Calculated properties

compound, symmetry, system, theory, result
YRhZn, Cmcm, -, PET-OMAD-S (machine-learned potential), lowest optical phonon frequency at Γ (imaginary shown as negative) 97.27 cm^-1
scandium aluminate (ScAlO3), "R-3, rhombohedral", lattice parameters set to GaAlO3 values, HSE06, computed lowest direct bandgap 6.769 eV
Sr4HfGe3O12, "P-1, triclinic", lattice parameters set to Ca4HfGe3O12 values, r²SCAN, lowest optical phonon frequency at Γ (imaginary shown as negative) 56.75 cm^-1; average ε_∞ 4.008; orientationally averaged refractive index in the long-wavelength limit 2.002
Sr4S3Se, Pm-3m, -, PET-OMAD-S (machine-learned potential), ΔH_f -2.17 eV per atom
defect chalcopyrite zinc gallium telluride, -, -, PET-OMat-S (machine-learned potential), atomic volume 31.7 Å^3/atom
TiNiAl4, "Amm2, orthorhombic", -, rMS-RPBEl, ΔH_f -0.37 eV per atom
In4AlSb5, "I-4m2, tetragonal", shear strain of +2.25% between the [110] and [001] directions, PBEsol+D3(BJ), energy difference ΔE with respect to the unstrained lattice 1.528 meV/atom; shear stress τ 0.658 GPa
LaAuOS, Cmme, -, MACE-MPA-0+D3(BJ) (machine-learned potential), lowest optical phonon frequency at Γ (imaginary shown as negative) 43.14 cm^-1